DFT results

When Pd2GeSi (space group Pmn2_1, orthorhombic) is calculated with PET-OMAD-S (machine-learned potential), the heat of formation is -0.57 eV per atom.